Calculated properties

Crystal  Space group  System  lab value  Method  Remark  Result
InSe  -  sheet  -  AM05  without LO-TO splitting  maximum zone-center phonon frequency (no LO-TO splitting) 227 cm⁻¹
ordered Hg0.375Zn0.625Se  Pm, monoclinic  +2% biaxial strain in (001), no Poisson relaxation  -  Stillinger-Weber (force field)  -  strain energy 9.083 meV atom⁻¹; ⟨σ∥⟩ (tension positive) 2.859 GPa
SiCO4  Cmmm, orthorhombic  under 5 GPa  -  DFT-LDA  -  atomic volume 6.8 A^3/atom
Ta3NbN4O4  Cm, monoclinic  -  -  r2SCAN meta-GGA  -  calculated energy gap 2.42 eV
La2PbTiO6  R-3, rhombohedral  +3.6% biaxial strain in (0001), no Poisson relaxation  -  DFT (PBE)  -  average nearest-neighbour interatomic distance 2.174 Å; shortest Pb–neighbor distance in the first coordination shell 2.637 Å; distance from Pb to its farthest first-shell neighbor 2.637 Å
NaLiNb2O6  R3, rhombohedral  -3% uniaxial strain parallel to [0001]  -  DFT (PBE)  -  a-axis lattice constant 5.432 Å; lattice constant c 13.58 Å; ρ 4.474 g/cm^3; average nearest-neighbour interatomic distance 1.966 Å; shortest O–neighbor distance in the first coordination shell 1.889 Å; distance from O to its farthest first-shell neighbor 1.892 Å
SnGeSi2O8  Pmmm  -  -  DFT (PBEsol)  without LO-TO splitting  maximum zone-center phonon frequency (no LO-TO splitting) 889 cm⁻¹
NiAs-type nickel bismuthide  P63/mmc, hexagonal  -  band gap = 0 eV (B8_1, a metal, no gap)  TPSS  -  calculated energy gap 0.00 eV